Calculated properties

According to r²SCAN, a free-standing 1.49 nm diameter [111] nanowire of NiAl in Pm-3m (74 atoms per repeat, as Al37Ni37) has a fractional coordination loss 1 − ⟨Z⟩/Z_bulk of the ideal cut (neighbors within 2.97 Å) of 16 % and a ratio of undercoordinated to total atoms Nuc/N_tot for the ideal bulk truncation of 49 %.